First-principles data

InP, point defect K_i
functional: DD-RSH-CAM
distance from the K atom to its nearest neighbour, In (charge +1): 2.83 Å

InAs, point defect K_i
functional: DD-RSH-CAM
distance from the K atom to its nearest neighbour, In (charge +1): 2.91 Å